Q: What does PBE+D3(BJ) give for a neutral Te-on-S antisite in Mo2SSe2Te in P3m1 (under +1.6% of biaxial strain in the (0001) plane, 24-atom cell)?
A: The mean outward NN displacement Δr around the defect is 0.080 Å and the maximum displacement of a host atom from its unrelaxed position is 0.083 Å.

Q: What does HSE06@PBE give for ordered Sb2Se0.5Te2.5 in Cm?
A: The calculated min. direct gap is 0.532 eV.

Task: estimate the DFT-PBE result for SnSi5C6 in P3m1.
Answer: calculated largest gap near EF 0.927 eV and calculated occupied-unoccupied gap 0.927 eV

Q: What does MACE-MPA-0 (machine-learned potential) give for HfTa2O6 (hafnium tantalum oxide) in P-3m1 (remark: doubtful: it relaxed to a cell whose proportions differ from the given one's by over 8%)?
A: The volume per atom is 10.6 Å^3/atom.

Q: What does DFT-PBE give for a neutral Zr vacancy in Cd2ZrO4 in Fd-3m (28-atom cell, from the pure elements)?
A: The energy of formation is 14.37 eV.

Task: estimate the SCAN result for a neutral P-on-C antisite in Nb2CP in P63/mmc (32-atom cell, from the pure elements) (remark: doubtful: it includes the strain energy of another functional's geometry).
Answer: energy of formation 0.96 eV

Task: estimate the PET-OMat-S (machine-learned potential) result for Y2Al3GaN6 (yttrium aluminum gallium nitride) in P1.
Answer: formation energy -1.32 eV per atom

Q: What does MEAM (force field) give for the Ni-Al compound Ni3Al4 in C2/m (remark: doubtful: it relaxed to a cell whose proportions differ from the given one's by over 8%)?
A: The lowest zone-center optical phonon frequency (negative if imaginary) is 163.9 1/cm.